DFT results

[r2SCAN + SOC] CuAu-ordered InGaP2 [P-4m2], holes: largest ratio of power factor to scattering time at 300 K = 11 ×10¹⁰ W/(m K² s), largest ratio of power factor to scattering time at 600 K = 38 ×10¹⁰ W/(m K² s), largest ratio of power factor to scattering time at 900 K = 73 ×10¹⁰ W/(m K² s)
[r2SCAN+U] Na3Co(NO2)6 [R-3]: centroid of the Na-projected phonon DOS = 174 cm⁻¹, centroid of the Co-projected phonon DOS = 313 cm⁻¹, centroid of the N-projected phonon DOS = 828 cm⁻¹, centroid of the O-projected phonon DOS = 464 cm⁻¹
[r2SCAN + SOC] MgCdS2 [Cm], p-type carriers: absolute Seebeck coefficient S(T = 600 K) at doping level N = 1e+18 cm⁻³ = 706 μV K⁻¹, absolute Seebeck coefficient S(T = 600 K) at doping level N = 1e+19 cm⁻³ = 508 μV K⁻¹, absolute Seebeck coefficient S(T = 600 K) at doping level N = 1e+20 cm⁻³ = 316 μV K⁻¹, absolute Seebeck coefficient S(T = 600 K) at doping level N = 1e+21 cm⁻³ = 153 μV K⁻¹
[r²SCAN] La2MgTiO6 [P2_1/c]: ε_∞ = 4.81, ionic dielectric constant = 27.2, refractive index = 2.19, optical birefringence = 0.033, reflectance in the transparent region below the gap = 0.140, electronic part of the polarisability (α_el) = 16.3 Å³ per formula unit